{"compound": "ZrTe", "space_group": "P4/nmm", "system": "sheet, 3 layers", "method": "PBEsol", "workfunction [eV]": 3.6}
{"compound": "ordered W0.5Mo0.5Ge0.5Si1.5", "space_group": "Cmcm", "system": "(010) slab, 7.9 Å slab", "method": "r²SCAN+D3(BJ)+SOC", "workfunction [eV]": 4.5}
{"compound": "Nb2Co3Al", "space_group": "P63/mmc", "system": "(10-10) slab, 8.4 Å slab", "method": "r2SCAN", "workfunction [eV]": 4.3}
{"compound": "Zr2SbP", "space_group": "P63/mmc", "system": "(11-20) surface, 5.7 Å film", "method": "BEEF-vdW", "workfunction [eV]": 4.3}
{"compound": "SrPt4Ga2", "space_group": "P42/mnm", "system": "(001) slab, 8.0 Å slab", "method": "PBEsol", "workfunction [eV]": 4.3}
{"compound": "AgSnSb", "space_group": "F-43m", "system": "(110) surface, 9.5 Å film", "method": "TASK", "workfunction [eV]": 4.4}
{"compound": "Hf4AlP", "space_group": "I422", "system": "(100) surface, 16.3 Å film", "method": "PBEsol", "workfunction [eV]": 3.3}
{"compound": "Sr2CaAg6", "system": "thin film exposing the (10-10) face, thickness ≈ 7 Å, indexed as {11-20} in the underlying hexagonal cell, Au substituted for the outermost Ag", "method": "PBEsol", "remark": "doubtful: the k-mesh, or the interpolation on it, may be too coarse", "workfunction [eV]": 3.5}
{"compound": "VW", "space_group": "Fd-3m", "system": "(110) slab, 8.7 Å slab", "method": "AM05", "workfunction [eV]": 4.4}
{"compound": "WCoNi2", "space_group": "I4/mmm", "system": "(100) surface, 5.2 Å film", "method": "PBEsol", "workfunction [eV]": 4.8}
{"compound": "Rh3Ni", "space_group": "Pmmm", "system": "(110) slab, 8.6 Å slab", "method": "HSE06", "workfunction [eV]": 5.0}
{"compound": "V2Ru3Ge2", "space_group": "R3m", "system": "(11-20) slab, 8.3 Å slab", "method": "r2SCAN", "workfunction [eV]": 4.5}
{"compound": "Sr5Mg", "space_group": "P-62m", "system": "(10-10) slab, 6.1 Å slab", "method": "r2SCAN", "workfunction [eV]": 2.6}
{"compound": "PtSe4", "space_group": "P21/c", "system": "2D slab, 1L", "method": "LDA", "workfunction [eV]": 5.0}
{"compound": "ZrMo2SiC4", "space_group": "P3m1", "system": "(11-20) surface, 8.5 Å film", "method": "r²SCAN+rVV10", "workfunction [eV]": 4.0}
{"compound": "Ta2AuAl", "space_group": "P4/mmm", "system": "(110) slab, 6.0 Å slab", "method": "r2SCAN", "workfunction [eV]": 4.1}
{"compound": "Sr4CaZn", "space_group": "P4/mmm", "system": "(101) slab, 11.5 Å slab", "method": "PBEsol", "workfunction [eV]": 2.6}
{"compound": "ZrIr2Si", "space_group": "Cmcm", "system": "(001) slab, 10.3 Å slab", "method": "vdW-DF", "workfunction [eV]": 3.6}
{"compound": "YbNi4P2", "space_group": "P42/mnm", "system": "(001) surface, 5.3 Å film", "method": "r2SCAN", "workfunction [eV]": 4.0}
{"compound": "SrCd2", "system": "thin film exposing the (110) face, ~11 Å thick", "method": "r2SCAN", "workfunction [eV]": 3.1}
{"compound": "Sc3RhCo2", "space_group": "P4/mmm", "system": "(101) slab, 5.9 Å slab", "method": "HSE06", "remark": "doubtful", "workfunction [eV]": 3.5}
{"compound": "VWGe4", "space_group": "P4/mmm", "system": "(110) surface, 6.9 Å film", "method": "HSE06", "remark": "doubtful", "workfunction [eV]": 4.3}
{"compound": "LaAuCu2", "space_group": "R3m", "system": "(11-20) surface, 4.3 Å film", "method": "PBEsol", "workfunction [eV]": 4.0}
{"compound": "Ti2MoAu", "space_group": "Fm-3m", "system": "(110) slab, 4.5 Å slab", "method": "TM", "workfunction [eV]": 4.4}
{"compound": "CaP3 (calcium triphosphide)", "space_group": "C2/m", "system": "(110) slab, 10.6 Å slab", "method": "r2SCAN", "workfunction [eV]": 4.1}
{"compound": "V3Ga2", "system": "thin film exposing the (100) face, ca. 10 Å thick, outermost gallium exchanged for indium", "method": "LDA", "workfunction [eV]": 4.6}
{"compound": "CaPtAl", "system": "(10-10) film, about 12 Å thick (on the ordered crystal's own axes), with Mg for the outermost Ca", "method": "r2SCAN", "workfunction [eV]": 3.7}
{"compound": "Mo2AsS2", "space_group": "P21/m", "system": "(010) slab, 9.5 Å slab", "method": "HSE06", "workfunction [eV]": 4.5}
{"compound": "Ag2CuInS4", "space_group": "I-4", "system": "(100) slab, 8.4 Å slab", "method": "LDA", "workfunction [eV]": 5.4}
{"compound": "WPtAu", "space_group": "P4/nmm", "system": "(101) surface, 8.1 Å film", "method": "r²SCAN+rVV10", "workfunction [eV]": 5.2}
{"compound": "SiAs2 (silicon diarsenide)", "system": "neutral As monovacancy (site 3 of 4) in a sheet, 48 atoms/cell", "method": "PBEsol", "workfunction [eV]": 5.0}
{"compound": "Hf3Zr2N4", "space_group": "C2/m", "system": "(110) slab, 12.1 Å slab", "method": "TM", "workfunction [eV]": 3.6}